| crystal | symmetry | method | remark | formation energy [eV per atom] |
|---|---|---|---|---|
| Be2PN3 | Cmc21 | PET-MAD-S 1.6+D3(BJ) (machine-learned potential) | - | -1.25 |
| ordered Cd0.5Zn0.5S0.875Se0.125 | P3m1 | DFT (LDA) | doubtful: it includes the strain energy of another functional's geometry | -0.72 |
| LuHBr2 | P63/mmc | rVV10 | - | -1.65 |
| AlPO2S2 | P1 | MS2 | doubtful: it includes the strain energy of another functional's geometry | -1.67 |
| MgZrZn6 | P4/mmm | hybrid DFT (HSE06) | doubtful: it includes the strain energy of another functional's geometry | -0.12 |
| Sn3As2S6 | P-3 | hybrid DFT (HSE06) | - | -0.24 |
| ZrPdCu | I4mm | DFT (LDA) | doubtful: it includes the strain energy of another functional's geometry | -0.50 |
| NbW2S4Te2 | Cm | optB88-vdW | - | -0.78 |
| IrGe2 | Pnnm | r2SCAN-L | - | -0.21 |
| ScGa4AlSb6 | P3m1 | vdW-DF2 | - | -0.26 |
| HfSH2 | R-3m | HSE06+D3(BJ) | - | -1.01 |
| ordered MgS0.25Te0.75 | Amm2 | DFT (PBEsol) | - | -0.93 |
| LuNi4Au | F-43m | DFT (PBEsol) | - | -0.41 |
| PtZn2In | I-4m2 | r2SCAN+SOC | - | -0.28 |
| V5Cr | P4/mmm | hybrid DFT (HSE06) | - | 0.14 |
| Co2PtNiAlSi | I212121 | PET-OMat-S (machine-learned potential) | - | -0.26 |
| MgPbCdZnTe4 | P2/m | MACE-MPA-0 (machine-learned potential) | - | -0.39 |
| ZnTl2SnSb4 | I-42m | hybrid DFT (HSE06) | - | -0.01 |
| Cd2HgS2Se | P1 | DFT (r2SCAN) | - | -0.54 |
| NaAu2Cl3 | I4/mmm | r2SCAN+D3(BJ) | - | -0.66 |
| Zr2AuAg | Cmmm | MS-PBEl | - | -0.35 |
| BaCuSi | P-6m2 | SG4 | - | -0.27 |
| Nb2Au3 | Immm | r2SCAN+SOC | - | -0.18 |
| NiCuIn | Amm2 | hybrid DFT (HSE06) | - | -0.05 |
| Be2Pb2BiSb3 | C2 | MACE-MPA-0 (machine-learned potential) | - | 0.15 |
| Nb2NiSi2 | Immm | optPBE-vdW | - | -0.64 |
| TaNb3C2P2 | P3m1 | DFT (PBEsol) | - | -0.89 |
| Rb2SiGeH6 | Pm | DFT (r2SCAN) | - | -0.19 |
| Ca2Cu2Sn | Cmmm | DFT (LDA) | doubtful: it relaxed to a cell whose proportions differ from the given one's by over 8% | -0.33 |
| Nb2O3 | C2/c | hybrid DFT (HSE06) | doubtful: it includes the strain energy of another functional's geometry | -2.40 |
| ScSe | P63/mmc | r2SCAN+rVV10 | doubtful: it includes the strain energy of another functional's geometry | -1.84 |
| Sr2ScTaO6 | P4/mmm | SevenNet-0 (machine-learned potential) | - | -3.21 |